Simulation summary

formula  symmetry  case  functional  calculated VBM–CBM gap [eV]
Cu2MoBr6  R-3  -1.2% biaxial strain in the (0001) plane  optB86b-vdW  0.00